First-principles data

In experiments on Ca2Mn(AsO4)2·2H2O (P21/c), the refractive index is 1.711 (brandtite, at 589 nm). r2SCAN+U shifted to the HSE06 gap predicts that brandtite (Ca₂Mn(AsO₄)₂·2H₂O) has a static index of refraction (electronic only) of 1.72, a high-frequency dielectric constant ε_∞ of 2.95, a refractive index at 589 nm of 1.74, a Δn (long-wavelength limit) of 0.025, an optical anisotropy Δn (589 nm) of 0.025 and an Abbe coefficient of 53.
r2SCAN+rVV10 shifted to the HSE06 gap gives C2H4LiO5P (space group P21/c) a static index of refraction (electronic only) of 1.58, a high-frequency dielectric constant ε_∞ of 2.49, a refractive index at 589 nm of 1.59, a Δn (long-wavelength limit) of 0.121, an optical anisotropy Δn (589 nm) of 0.126 and an Abbe coefficient of 68.
DFT-r2SCAN gives Ca5GaAl2 (space group I4/mcm) an average Bader volume per Ca atom of 18.0 Å3, an average Bader volume per Ga atom of 63.3 Å3 and an average Bader volume per Al atom of 45.3 Å3.
DFT-r2SCAN predicts that orthorhombic intermetallic Rb₄Au₃Cd (space group Pmm2) has an Au 5d contribution to N(E_F) in states per eV per Au atom of 0.013 and a Cd 4d contribution to N(E_F) in states per eV per Cd atom of 0.002.